r2SCAN+rVV10 predicts that a substrate-free Hf0.5Zr0.5O2 film 8 cation layers thick, cut parallel to the (-101) plane of the monoclinic P21/c crystal (alternating planes of hafnium and zirconium, 2 by 1 cell, pristine surfaces) (remark: not checked against measurements) has a mean cation Bader charge in cation layer 1 (counted from the surface, mean of both faces) of 2.58 e, a mean cation Bader charge in cation layer 2 (counted from the surface, mean of both faces) of 2.65 e, a mean cation Bader charge in cation layer 3 (counted from the surface, mean of both faces) of 2.66 e and a mean cation Bader charge in cation layer 4 (counted from the surface, mean of both faces) of 2.67 e.
r2SCAN predicts that an O atom (bonded to 1 In and 2 Ga; 2.97 Å from the defect) at interstitial H (charge +1; as a hydroxyl; nearest metals Ga at 2.4 Å, Ga at 2.5 Å, In at 2.7 Å, Ga at 2.8 Å and Ga at 3.0 Å) in amorphous In-Ga mixed oxide with a molar In-to-Ga ratio of 1:5 (remark: not checked against measurements; a learned potential made the glass; without the cell's charged background, about 0.2 eV higher per unit of positive charge; with the core hole its sign may differ) has an initial-state O 1s binding-energy shift (relative to its element's mean in the defect-free film) of 0.09 eV and an initial-state O 1s binding-energy shift (relative to the same atom without the defect) of 0.00 eV.
DD-RSH-CAM predicts that a Ga substitutional on Sn in rutile SnO2 (remark: this method missed its lab check on levels) has an emission width at 300 K (electron capture at charge 0) of 0.74 eV.
HSE06 predicts that interstitial-type H defect near the boundary of non-crystalline Al2O3 on non-crystalline InGaZn4O7 (host a-InGaZn4O7, depth from interface 1: 2.2 Å, bonded neighbors: 1 O at q = +1, 2 Ga at q = -1) (remark: one site in one model) has a net spin moment (charge state +1) of 0.00 μB, a length of the H atom's shortest bond, to O (charge state +1) of 0.982 Å and an intrinsic atomic orbital (IAO) charge of the H atom (charge state +1) of 0.38 e.
r2SCAN predicts that an extra Ge atom in organosilicate glass (SiCOH) with two methyl groups to three Si (charge 0, mean over cells) (remark: not checked against measurements; the glass is a bond-switching model; an electronic state is unsure) has a barrier to migrate 10 Å from its lowest site of 2.59 eV.
ωB97M(2) with measured sublimation enthalpies predicts that the reaction Mo(PhMe)2(g) + 3 (CH3)3CNH2(g) → Mo(s) + 3 CH3C(CH2)CH3(g) + 3 CH3CN(g) + 4 C2H4(g) (remark: the same calculation in ωB97M-V missed its lab check) has a reaction enthalpy at 298 K of 5.84 eV.
r2SCAN+rVV10 predicts that FC6H4NH2 adsorbed on amorphous Si3N4 film surface with NH2 and NH site densities of 4.3 and 4.3 nm⁻², respectively (A = 1.16 nm² per cell) (remark: not checked against measurements; one patch of a glass that a learned potential made; the reference surface relaxed to a lower form; the slab has a lower form) has a molecular adsorption energy (negative if bound) of -0.89 eV.
PBEsol (partly with r2SCAN force constants) + T-matrix and Boltzmann transport gives an interstitial Si atom in cubic BAs (No. 216) (+2 charge state, excluding phonon scattering by free carriers) (remark: the same calculation in r2SCAN missed its lab check on dopants that give free carriers; from a small supercell, whose images affect the defect strongly) a threshold defect concentration (lowering the lattice thermal conductivity at 300 K by 10%) of 3.3e+17 cm⁻³ and a threshold defect concentration (lowering the lattice thermal conductivity at 300 K by 50%) of 3.7e+18 cm⁻³.
LAK ΔSCF on r2SCAN geometries gives an O atom (of a hydroxyl; neighbours Ga at 1.93 Å (which has 4 O), In at 2.17 Å (6 O); H at 0.986 Å; 0.99 Å from the defect) at interstitial H (charge -1; as a hydroxyl; nearest metals Ga at 2.4 Å, In at 2.6 Å, Ga at 2.6 Å, In at 3.0 Å and Zn at 3.1 Å) in amorphous indium gallium zinc oxide with an atomic ratio of In:Ga:Zn = 2:3:1 (remark: a learned potential made the glass; metals trap two of the electrons, and in HSE06 such forms are almost never as stable as charge +1; without the cell's charged background, about 0.2 eV higher per unit of positive charge) a core-level O 1s binding-energy shift (relative to its element's mean in the defect-free film) of 0.73 eV.
rev-vdW-DF2 predicts that the SiH2F–TiSi2(131) adsorption system (Strukturbericht C54 substrate, Si/Ti termination, Miller indices in the a < b < c setting) has a shortest bond from adsorbate Si to surface Si of 2.48 Å, a shortest bond from adsorbate Si to surface Ti of 2.72 Å, a shortest bond from adsorbate H to surface Ti of 1.92 Å, a F-Si bond length within the adsorbate of 1.63 Å and a longest Si-H bond length within the adsorbate of 1.65 Å.
RPBE//r2SCAN+rVV10 gives the removal of one surface atom as NO(g) on initially bare cubic TaN(100), after replacing 1.3 N per nm² by O (0.77 nm² cell) (remark: not checked against measurements; a rebuilt layer, which a real surface needn't reach; an upper bound; r2SCAN+rVV10's magnetism here may be an artefact; the starting surface has a lower form) a removal energy (at the easiest site found, with any ligands taken from the surface) of 6.48 eV.
transition-state theory on r2SCAN on r2SCAN+rVV10 geometries predicts that one N2 molecule in amorphous SiO2 (OH/Si = 1/6, modeled as Si36O75H6) (remark: not checked against measurements; the glass is a bond-switching model; uncertain by an order of magnitude or more; a real film may be far more permeable; in some cells the top is approximate, as no saddle converged, or the barrier is only a lower bound for its path) has a log10 of the permeability in mol/(m s Pa) (dilute gas, 25 °C, median over 5 cells) of -32.9, a log10 of the permeability in mol/(m s Pa) (dilute gas, 200 °C, median over 5 cells) of -26.2 and a log10 of the permeability in mol/(m s Pa) (dilute gas, 400 °C, median over 5 cells) of -22.7.
transition-state theory on r2SCAN+rVV10 gives the reaction SiH4 → SiH3* + H* on amorphous HfO2 with 6.7 OH/nm² (at a gas pressure of 10 Pa, in a 1.19 nm² simulation cell) (remark: this method missed its lab check on sticking probabilities; a higher saddle may lie on the way; one patch of a glass that a learned potential made; other bonds change too; the product can fall back, so it assumes a further step that takes 1 s; the saddle covers only part of the step; with estimated vibrations) a log10 of the net rate per site in s⁻¹, ignoring competing reactions (150 °C) of -15.9, a log10 of the net rate per site in s⁻¹, ignoring competing reactions (250 °C) of -15.3, a log10 of the net rate per site in s⁻¹, ignoring competing reactions (350 °C) of -14.9 and a log10 of the net rate per site in s⁻¹, ignoring competing reactions (450 °C) of -14.6.
r2SCAN predicts that an ordered alloy with Ga on 1 of 2 Al sites in AlN (No. 186) (wurtzite phase, neutral AlGaN2 cell with P3m1 symmetry, Ga ordered in complete (0001) layers, under uniaxial tensile stress along [0001]) has a strain energy (at 15% tensile strain) of 239.1 meV/atom, a strain energy (at 16.2% tensile strain) of 270.3 meV/atom and a strain energy (at 17.5% tensile strain) of 300.2 meV/atom.
HSE06 predicts that H at an interstitial site in amorphous In-Zn oxide (In:Zn = 1:1 at. ratio) (model 2 (162 atoms/cell), Fermi level at EC, reservoir ½H2) (remark: a learned potential made the glass; not checked against measurements) has a formation energy at the most stable site (charge +1) of -1.36 eV and a formation energy at the most stable site (charge -1, counting only the hydride at -1) of 0.89 eV.
r2SCAN-D4//ωB97X-D3(BJ) predicts that the GaCl2(C2H4)⁺ + Cl + 2e⁻ channel in electron ionization of gaseous GaCl3(C2H4) (remark: not checked against measurements) has a thermochemical threshold energy at 0 K of 11.26 eV.
ωB97M-V//ωB97X-D3(BJ) gives the RuO2F + F⁺ dissociation channel of isolated RuO2F2⁺ (remark: not checked against measurements) a dissociation energy at 0 K of 9.35 eV.
binary-encounter-Bethe (BEB) theory on Hartree-Fock orbitals with an ωB97M-V threshold predicts that gaseous MeNH2 (name: methylamine) has a peak total electron-impact ionization cross section of 5.69 Å².
RPBE//rev-vdW-DF2 predicts that the reaction Rh(cyclo[CCHCHCHCH])(CO)2* → Rh(CO)2* + cyclo[CCHCHCHCH]* on Rh(111) (remark: a ligand is bound by another atom than usual; the saddle has no imaginary mode on a rigid slab) has an activation barrier from the adsorbed reactant of 0.72 eV.
transition-state theory on optB88-vdW//r2SCAN+rVV10 gives the reaction BuSH → SBu* + H* (by S-H scission; BuSH = butanethiol) on Cu2O(100) with 5.6 bridging OH per nm² (a model of copper's native oxide) (1.43 nm² cell, gas at 10 Pa) (remark: r2SCAN+rVV10 missed its lab check on sticking probabilities; with estimated vibrations) a log10 of the rate constant of the reaction from the adsorbed state in s⁻¹ (250 °C) of 6.6.
PBEsol predicts that neodymium-doped TiO2 anatase with interstitial hydrogen (1 Nd in place of Ti and 1 H_int in 8 formula units) (most stable configuration found, fully relaxed cell) (remark: the same calculation in r2SCAN+rVV10 missed its lab check; the rutile cell is partly reconstructed; these methods wrongly put other TiO2 phases below rutile) has an energy relative to the rutile phase of -62.2 meV per formula unit.
ωB97M-V/SMD//B3LYP-D4 predicts that Sc-O bond breaking by OH⁻(aq) in Sc2O3 modeled as a Sc(OH)2(H2O)-OSc(OH)2(H2O) cluster (with 3 extra water molecules treated explicitly, 1 mol L⁻¹ etchant, via hydrolysis) (remark: this method missed its lab check; includes the metal's uptake of water; the metal may hold too few waters; forms with a further bridge, which can be much lower, were left out) has a Gibbs energy of the reactant complex relative to the separated reactants (25 °C) of -92.7 kJ/mol, a Gibbs energy of the transition state relative to the separated reactants (Sc-O breaks, 25 °C) of -38.3 kJ/mol and a Gibbs energy of the product complex relative to the separated reactants (25 °C) of -49.2 kJ/mol.
r2SCAN predicts that an O atom (bonded to 1 In, 2 Ga and 1 Zn; to 1 In and 2 Ga without the defect; 3.32 Å from the defect) at an O vacancy (charge 0; the missing O was bonded to 1 In, 1 Ga and 2 Zn; nearest metals In at 1.5 Å, Zn at 2.2 Å, Zn at 2.3 Å, Ga at 2.7 Å and Zn at 3.5 Å) in amorphous indium gallium zinc oxide with an atomic ratio of In:Ga:Zn = 1:1:2 (remark: not checked against measurements; a learned potential made the glass; with the core hole its sign may differ) has an initial-state O 1s binding-energy shift (relative to its element's mean in the defect-free film) of 0.87 eV and an initial-state O 1s binding-energy shift (relative to the same atom without the defect) of 0.10 eV.
LC-ωPBE-D3(BJ)/SMD//B3LYP-D4 gives the cleavage of the Si-N bond in SiF3-NHSiH3 (a Si3N4 model cluster) by aqueous F⁻ (with 3 extra explicit water molecules and 1 M etchant, via an associative route) (remark: this method missed its lab check) a Gibbs energy of the reactant complex relative to the separated reactants (25 °C) of 23.7 kJ/mol, a Gibbs energy of the first intermediate relative to the separated reactants (adduct, 25 °C) of -26.6 kJ/mol, a Gibbs energy of the second transition state relative to the separated reactants (Si-O forms, 25 °C) of 10.6 kJ/mol, a Gibbs energy of the second intermediate relative to the separated reactants (adduct, 25 °C) of 5.7 kJ/mol, a Gibbs energy of the third transition state relative to the separated reactants (2 H transfers, 25 °C) of 18.3 kJ/mol and a Gibbs energy of the third intermediate relative to the separated reactants (adduct, 25 °C) of -48.1 kJ/mol.